Ti2NiAl (P4/mmm), neutral H interstitial, 32-atom cell, from the pure elements / PBEsol / formation energy -0.49 eV
MgZn5S5Se (Cm), neutral Mg-on-Zn antisite defect (Mg_{Zn}) (site 3 of 5), 36-atom cell, chemical potentials of the pure elements / r2SCAN+D3(BJ) (remark: doubtful: it includes the strain energy of another functional's geometry) / formation energy -1.35 eV
CaPdCd (Pnma), neutral Pd-on-Cd antisite defect (Pd_{Cd}), 24-atom cell, chemical potentials of the pure elements / OFR2 (remark: doubtful: it includes the strain energy of another functional's geometry) / formation energy 0.21 eV
NaSr2Ta3O9 (P-3m1), neutral Na-on-Ta antisite (site 2 of 2), 30-atom cell, from the pure elements / HSE06 (remark: doubtful: it includes the strain energy of another functional's geometry) / formation energy -0.38 eV
Ta2Sn2S7Se (P3m1), neutral Ta-on-Sn antisite defect (Ta_{Sn}) (site 2 of 2), 48-atom cell, chemical potentials of the pure elements / HSE06+D3(BJ) (remark: doubtful: it includes the strain energy of another functional's geometry) / formation energy -1.04 eV
TiRh2Al (I4/mmm), neutral Ti vacancy defect (Vac_{Ti}), 32-atom cell, chemical potentials of the pure elements / PBEsol / formation energy 3.04 eV
SrLaAgSe3 (Cmcm), neutral interstitial H atom (H_{i}), 36-atom cell, chemical potentials of the pure elements / PBEsol / formation energy 1.63 eV
Fe3Co2Ga3 (R3m), neutral Co vacancy defect (Vac_{Co}) (8-fold site), 48-atom cell, chemical potentials of the pure elements / vdW-DF2 (remark: doubtful: it includes the strain energy of another functional's geometry) / formation energy -0.10 eV
PdSnSe3 (C2/m), neutral Pd vacancy defect (Vac_{Pd}), 30-atom cell, chemical potentials of the pure elements / PBEsol (remark: doubtful: it includes the strain energy of another functional's geometry) / formation energy 2.05 eV
In4N2PAs (P3m1), neutral In vacancy (next to 4 N), 32-atom cell, from the pure elements / HSE06 (remark: doubtful: it includes the strain energy of another functional's geometry) / formation energy 5.07 eV
Ca2Pt4ZnSn3 (P-4m2), neutral Pt vacancy defect (Vac_{Pt}) (site 2 of 3), 30-atom cell, chemical potentials of the pure elements / AM05 (remark: doubtful: it includes the strain energy of another functional's geometry) / formation energy 0.67 eV
ZrFe6P4 (P-6m2), neutral P vacancy defect (Vac_{P}) (6-fold site), 33-atom cell, chemical potentials of the pure elements / PBEsol / formation energy 4.45 eV
AuCuNi3Sn2 (P1), neutral Sn-on-Au antisite defect (Sn_{Au}), 35-atom cell, chemical potentials of the pure elements / optB88-vdW (remark: doubtful: it includes the strain energy of another functional's geometry) / formation energy 0.18 eV
TiTa3NbC5 (Cm), neutral Ta vacancy defect (Vac_{Ta}) (site 3 of 3), 30-atom cell, chemical potentials of the pure elements / PET-OMat-S (machine-learned potential) / formation energy 4.40 eV
IrRhCuSi (F-43m), neutral Cu vacancy, 32-atom cell, from the pure elements / r2SCAN / formation energy -0.08 eV
Cu2GeSeTe2 (Cmc2_1), neutral Se vacancy defect (Vac_{Se}), 36-atom cell, chemical potentials of the pure elements / PET-MAD-S 1.6 (machine-learned potential) / formation energy 1.62 eV